Simulation summary

Calculations on Pd5Al (space group P4/mmm) with PBEsol yield a formation energy of -0.39 eV per atom.
Calculations on Sc6Bi2SbSe3 (space group C2/m) with LDA (remark: doubtful: it includes the strain energy of another functional's geometry) yield a formation energy of -1.30 eV per atom.
With RPA@PBEsol, we obtain for Cr2Ru (space group P-3m1) (remark: doubtful: it includes the strain energy of another functional's geometry) a formation energy of 0.09 eV per atom.
Calculations on Hf2Fe2Ir2InGa (space group P-4m2) with PET-OMat-S (machine-learned potential) yield a formation energy of -0.47 eV per atom.